Calculated properties

With HSE06, we obtain for F$_{i}$ in polar orthorhombic ZrO$_2$ (remark: this charge state isn't settled) a distance from the F atom to its nearest neighbour, Zr (charge +3) of 2.14 Å.